Computed values

According to r2SCAN meta-GGA, LaNi6Zn6 (Immm) has a lanthanum electric field gradient (Vzz) of -3.23 ×10²¹ V/m², an asymmetry parameter of the electric field gradient at La of 0.00, a La quadrupolar coupling magnitude of 16.1 MHz and a highest ν_NQR(La) of 3.44 MHz.
According to r2SCAN meta-GGA, Sr2MgPt3Al4 (P-4m2, tetragonal) has a strontium electric field gradient (Vzz) of 3.63 ×10²¹ V/m², an asymmetry parameter of the electric field gradient at Sr of 0.03, a Sr quadrupolar coupling magnitude of 26.7 MHz, a highest ν_NQR(Sr) of 4.46 MHz and a magnesium electric field gradient (Vzz) of -0.02 ×10²¹ V/m².
At the r2SCAN meta-GGA level, Sc12AgIn3 (P4/mmm) shows a silver electric field gradient (Vzz) of 1.85 ×10²¹ V/m² and an asymmetry parameter of the electric field gradient at Ag of 0.00.
According to r2SCAN+U+rVV10, CrI2Cl (C2/m, monoclinic) has a chromium electric field gradient (Vzz) of 0.41 ×10²¹ V/m², an asymmetry parameter of the electric field gradient at Cr of 0.37, a Cr quadrupolar coupling magnitude of 1.50 MHz, a highest ν_NQR(Cr) of 0.766 MHz, an iodine electric field gradient (Vzz) of -44.7 ×10²¹ V/m² and an asymmetry parameter of the electric field gradient at I of 0.25.
At the r2SCAN meta-GGA level, GdCrS3 (Pnma) shows a gadolinium electric field gradient (Vzz) of -2.00 ×10²¹ V/m², an asymmetry parameter of the electric field gradient at Gd of 0.21, a Gd quadrupolar coupling magnitude of 61.3 MHz, a highest ν_NQR(Gd) of 30.9 MHz, a chromium electric field gradient (Vzz) of -2.14 ×10²¹ V/m² and an asymmetry parameter of the electric field gradient at Cr of 0.67.
At the r2SCAN meta-GGA level, Hf2TiRh (P4/mmm, tetragonal) shows a hafnium electric field gradient (Vzz) of 0.91 ×10²¹ V/m², an asymmetry parameter of the electric field gradient at Hf of 0.00, a Hf quadrupolar coupling magnitude of 74.2 MHz, a highest ν_NQR(Hf) of 15.9 MHz, a titanium electric field gradient (Vzz) of 4.34 ×10²¹ V/m² and an asymmetry parameter of the electric field gradient at Ti of 0.00.
According to r2SCAN meta-GGA, CaTi2Sb2O (P4/mmm, tetragonal) has a calcium electric field gradient (Vzz) of 0.38 ×10²¹ V/m², an asymmetry parameter of the electric field gradient at Ca of 0.24, a Ca quadrupolar coupling magnitude of 0.378 MHz, a highest ν_NQR(Ca) of 0.081 MHz, a titanium electric field gradient (Vzz) of 7.67 ×10²¹ V/m² and an asymmetry parameter of the electric field gradient at Ti of 0.17.
At the r2SCAN+rVV10 level, Ba6S5F (C2/m, monoclinic) shows a fluorine electric field gradient (Vzz) of 0.08 ×10²¹ V/m² and an asymmetry parameter of the electric field gradient at F of 0.01.
At the r2SCAN meta-GGA level, TiW4 (C2/m) shows a titanium electric field gradient (Vzz) of 1.98 ×10²¹ V/m², an asymmetry parameter of the electric field gradient at Ti of 0.19, a Ti quadrupolar coupling magnitude of 11.8 MHz and a highest ν_NQR(Ti) of 2.52 MHz.
According to r2SCAN+rVV10, Tl2AgSn3S8 (R3m) has a silver electric field gradient (Vzz) of -0.59 ×10²¹ V/m², an asymmetry parameter of the electric field gradient at Ag of 0.00, a tin electric field gradient (Vzz) of 3.76 ×10²¹ V/m² and an asymmetry parameter of the electric field gradient at Sn of 0.03.
At the r2SCAN meta-GGA level, MnGa2Se4 (I-4) shows a manganese electric field gradient (Vzz) of 1.35 ×10²¹ V/m², an asymmetry parameter of the electric field gradient at Mn of 0.01, a Mn quadrupolar coupling magnitude of 10.8 MHz, a highest ν_NQR(Mn) of 3.24 MHz, a selenium electric field gradient (Vzz) of -21.1 ×10²¹ V/m² and an asymmetry parameter of the electric field gradient at Se of 0.70.
According to r2SCAN+rVV10, YAgSn2Se4 (P2/m) has a silver electric field gradient (Vzz) of 2.23 ×10²¹ V/m², an asymmetry parameter of the electric field gradient at Ag of 0.01, an yttrium electric field gradient (Vzz) of -2.02 ×10²¹ V/m² and an asymmetry parameter of the electric field gradient at Y of 0.48.